Simulation summary

At the r²SCAN+D3(BJ) level, ScRuGa5 in P4/mmm shows a density of states within about 0.4 eV of the Fermi level of 0.343 states/eV per atom. According to DFT-PBEsol, Pd_Pt in Ca2PtAu in Amm2 (1 out of 6) has a density of states within about 0.4 eV of the Fermi level of 0.384 states/eV per atom. According to DFT-PBEsol, PdNi2Sn4 in P-1 has a density of states within about 0.4 eV of the Fermi level of 0.404 states/eV per atom. At the DFT-PBEsol level, a neutral C interstitial in VTaC2 in P3 (36-atom cell) shows a density of states within about 0.4 eV of the Fermi level of 0.498 states/eV per atom. At the BEEF-vdW level, Pb_Ti in TiAl3N4 in I4/mmm (Pb doping level: 20%) shows a density of states within about 0.4 eV of the Fermi level of 0.292 states/eV per atom. At the r²SCAN+SOC level, a neutral In-on-Ag antisite in AgIn2 in Fm-3m (24-atom cell) (remark: doubtful) shows a density of states within about 0.4 eV of the Fermi level of 0.369 states/eV per atom. According to DFT (LDA), Ca5Ag in C2/m has a density of states within about 0.4 eV of the Fermi level of 1.120 states/eV per atom. According to DFT-r2SCAN, V_P⁰ in Cr6AlP in Pm-3 (32-atom supercell) has a density of states within about 0.4 eV of the Fermi level of 0.656 states/eV per atom. According to OFR2, RuCu3Al6 in P3m1 has a density of states within about 0.4 eV of the Fermi level of 0.219 states/eV per atom. According to DFT-r2SCAN, Y2RhCoC in P4/mmm has a density of states within about 0.4 eV of the Fermi level of 0.600 states/eV per atom. According to DFT-PBEsol, rock-salt zirconium carbide has a density of states within about 0.4 eV of the Fermi level of 0.158 states/eV per atom. According to vdW-DF-cx, Ir_Y⁰ in Y3Ir2In4 in P-6 (27-atom supercell) has a density of states within about 0.4 eV of the Fermi level of 0.541 states/eV per atom. At the DFT-PBEsol level, V4CuTe8 in F-43m shows a density of states within about 0.4 eV of the Fermi level of 0.580 states/eV per atom, a spin polarisation near the Fermi level of 18.75 %, a shear modulus (Hill average) of 24.39 GPa, a Young's modulus (Hill average) of 64.27 GPa, an elastic constant C11 of 93.75 GPa and an elastic constant C12 of 41.23 GPa. According to DFT-PBEsol, Au_Zn (11-fold site) in LaPt4Zn6 in P-6m2 (1 out of 18) has a density of states within about 0.4 eV of the Fermi level of 0.369 states/eV per atom. At the DFT (LDA) level, GaBPSb in Cm shows a density of states within about 0.4 eV of the Fermi level of 0.072 states/eV per atom. According to DFT-r2SCAN, a neutral Ti vacancy in Hf3Ti2Pt3 in P63/mcm (32-atom cell) has a density of states within about 0.4 eV of the Fermi level of 0.816 states/eV per atom. At the DFT-r2SCAN level, As substituting for Ge (site 9 of 11) in SnGe11 in P1 (1 in 33) shows a density of states within about 0.4 eV of the Fermi level of 0.147 states/eV per atom. According to DFT (LDA), Rh3In in I4/mmm has a density of states within about 0.4 eV of the Fermi level of 1.062 states/eV per atom. According to r²SCAN+rVV10+SOC, Ge_Si in Hf3IrAl3Si2 in P31m (1 out of 6) has a density of states within about 0.4 eV of the Fermi level of 0.514 states/eV per atom. According to DFT-PBEsol, V_Nb⁰ in Ta2NbN3 in Amm2 (30-atom supercell) has a density of states within about 0.4 eV of the Fermi level of 0.210 states/eV per atom. At the optB88-vdW level, V_Hf⁰ (14-fold site) in Hf6IrSb2 in P31m (27-atom supercell) shows a density of states within about 0.4 eV of the Fermi level of 0.701 states/eV per atom. According to DFT-HSE06, Hf2CoNiSi2 in R3m has a density of states within about 0.4 eV of the Fermi level of 0.271 states/eV per atom, a spin polarisation near the Fermi level of -85.72 % and a largest spin moment on one atom of 1.357 μB. At the GAM level, Sc3HfAl8 in Cm shows a density of states within about 0.4 eV of the Fermi level of 0.472 states/eV per atom. According to HSE12s, BaZnIn6 in P4/mmm has a density of states within about 0.4 eV of the Fermi level of 0.270 states/eV per atom.